Crystal  Symmetry  System  Method  Result
La3AlO  Pm-3m  +3.38% shear strain between [110] and [001]  r2SCAN-L  density of electronic states g(E) within roughly 0.2 eV on either side of the Fermi level 0.598 states/eV per atom; elastic strain energy 3.371 meV per atom; shearing stress 1.259 GPa
CsCl-type VRu  -  +1% biaxial strain in the (110) plane  DFT-r2SCAN  density of electronic states g(E) within roughly 0.2 eV on either side of the Fermi level 1.562 states/eV per atom; mean Fermi velocity ⟨v_F⟩ 3.095 10⁵ m/s; elastic strain energy 3.227 meV per atom; average in-plane stress (tensile positive) 3.755 GPa
ScAgSeTe  R-3m  -  PET-OMat-S (machine-learned potential)  cell volume per atom 25.1 Å3/atom
Ta₃W₂Mo  P2/m, no. 10  -  DFT-PBEsol  cell volume per atom 16.5 Å3/atom